Within r²SCAN, the (111) facet of monoclinic SrBiO2(NO3) [No. 8] is found to have an E_surf of 0.51 J/m2. The (100) surface of Sc3InO [Pm-3m] was studied in r2SCAN+rVV10, where its E_surf equals 1.42 J/m2. Within r²SCAN, the (010) surface of Zn3Sb2O8 [C2/c] is found to have an E_surf of 1.02 J/m2. The (111) facet of cubic Rh3Si7 [No. 229] was studied in r²SCAN, where its E_surf equals 1.25 J/m2. Within r²SCAN, the (20-21) facet of hexagonal La3CdAlS7 [No. 173] is found to have an E_surf of 0.69 J/m2. Within r²SCAN, the (001) facet of monoclinic Sc2Zr2N3 [No. 12] is found to have an E_surf of 2.08 J/m2. Within r²SCAN, the (11-1) facet of monoclinic Cs3YTe3 [No. 12] is found to have an E_surf of 0.12 J/m2. Within r²SCAN, the (100) surface of Ba2CaSeO6 [Fm-3m] is found to have an E_surf of 0.98 J/m2. The (331) surface of Ni7Si [Fm-3m] was studied in PBEsol, where its E_surf equals 2.57 J/m2. Within r2SCAN+rVV10, the (010) facet of orthorhombic MgZn2Te3 [No. 44] is found to have an E_surf of 0.44 J/m2. The (20-23) facet of hP12-WB2 [No. 194] was studied in r²SCAN, where its E_surf equals 2.54 J/m2. The (131) surface of CaAg2Bi2 [Cmcm] was studied in r2SCAN+rVV10 (remark: perhaps lowered by a distortion), where its E_surf equals 0.71 J/m2.